Within DFT-r2SCAN, La3ScMg [C2/m] is found to have a shortest La–La distance of 3.38 angstrom, a minimum scandium–magnesium bond distance d_min of 3.38 angstrom, a shortest Sc–Sc distance of 3.38 angstrom and a minimum lanthanum–scandium bond distance d_min of 3.45 angstrom.
YMg2Si2 [P4/mmm] was studied in DFT-r2SCAN, where its Y 4d contribution to N(EF) in states per eV per Y atom equals 0.57 and its Si 3p contribution to N(EF) in states per eV per Si atom equals 0.33.
Li2CrF6 (lithium chromium fluoride) [P2_1/c] was studied in r2SCAN+U, where its band gap pressure coefficient equals -13.4 meV/GPa, its calculated volumetric deformation potential of the energy gap equals 0.77 eV, its calculated volume deformation potential of the minimum direct band gap equals 0.77 eV, its d(log moment)/d(log volume) equals 0.09 and its K equals 57.3 GPa.
MnPt5Cu2 [I4/mmm] was studied in DFT-r2SCAN, where its plasma frequency ωp equals 4.56 eV, its Fermi velocity vF (rms) equals 4.44 ×10⁵ m/s, its ρ·λ equals 13.0 ×10⁻¹⁶ Ω m², its lowest free-carrier plasma energy equals 3.79 eV, its highest plasma frequency ωp in any direction equals 4.90 eV and its ρλ product along the best axis equals 11.1 ×10⁻¹⁶ Ω m².
ZnScInSe3 [Cmcm] was studied in r2SCAN+rVV10, where its C44 equals 5.2 GPa, its C55 equals 29.9 GPa and its C66 equals 23.0 GPa.
SnSb2Se5 [P1] was studied in r2SCAN+SOC, where its SOC-induced valence-band spin splitting equals 55 meV, its spin-splitting coefficient αVB equals 0.28 eV Å and its CB spin splitting equals 96 meV.
Within DFT-r2SCAN, YPt7Sb2 (yttrium platinum antimonide) [I4/mmm] is found to have an imaginary dielectric function ε2 (interband only) at 0.5 eV of 43, an imaginary dielectric function ε2 (interband only) at 0.75 eV of 44, an imaginary dielectric function ε2 (interband only) at 1 eV of 55, an imaginary dielectric function ε2 (interband only) at 1.25 eV of 41, an imaginary dielectric function ε2 (interband only) at 1.5 eV of 27 and an imaginary dielectric function ε2 (interband only) at 2 eV of 25.
Within DFT-r2SCAN, Sc6C2PS3 [C2/m] is found to have an electric field gradient Vzz at C of 0.07 ×10²¹ V/m², a C-site field-gradient asymmetry parameter of 0.31, an electric field gradient Vzz at P of 0.53 ×10²¹ V/m² and a P-site field-gradient asymmetry parameter of 0.16.